Computed values

HISS predicts that the (001) surface of Cd2SSe (Pmmn) (7.8 Å film) has a computed band gap of 1.1 eV.
PBEsol+DMFT predicts that TaNbW$_{4}$ (P-3m1) has a computed band gap of 0.0 eV.
SCAN+rVV10 predicts that the (100) surface of ScSbTe (I4/mmm) (4.1 Å film) has a computed band gap of 0.8 eV.
vdW-DF-cx gives the Y$_{3}$NiIn$_{5}$(10-10) surface (P-62m) (6.4 Å film) a computed band gap of 0.0 eV.